compound & space group & functional & magnetic moment [μB per atom] \\
\hline
nickel carbodiimide (NiCN2) & R-3m, #166 & DFT (LDA) & 0.00 \\